## BaSrF$_4$ (I4$_1$/amd)
DFT (r2SCAN) results
average volume per atom: 17.9 A^3/atom

## TiSnF$_6$ (Fm$\bar{3}$m)
DFT (r2SCAN) results
average volume per atom: 19.4 A^3/atom

## Na$_4$Al$_3$Si$_3$O$_{12}$(OCN) (Ccc2)
DFT (r2SCAN) results
average volume per atom: 14.4 A^3/atom

## Ti$_2$TaSi$_2$ (P4/mbm)
DFT (r2SCAN) results
average volume per atom: 15.2 A^3/atom

## CuZn$_2$AlTe$_4$ (I$\bar{4}$2m)
DFT (r2SCAN) results
average volume per atom: 28.0 A^3/atom

## Ga$_8$As$_7$P (F$\bar{4}$3m)
hybrid DFT (HSE06) results
average volume per atom: 22.6 A^3/atom

## NaLiZnTe2 (P2/m)
r2SCAN+rVV10 results
average volume per atom: 25.8 A^3/atom

## Fe$_3$In$_3$Sn$_4$ (Im$\bar{3}$m)
DFT (r2SCAN) results
average volume per atom: 20.9 A^3/atom

## HfTiO$_4$ (P2$_1$2$_1$2)
hybrid DFT (HSE06) results
average volume per atom: 11.2 A^3/atom

## full-Heusler Ru$_2$TiGe
DFT (r2SCAN) results
average volume per atom: 13.8 A^3/atom

## KAs$_4$O$_6$(N$_3$) (P6/mmm)
DFT (r2SCAN) results
average volume per atom: 16.2 A^3/atom

## V$_4$Mn$_3$Os (Pmmm)
OFR2 results
average volume per atom: 12.1 A^3/atom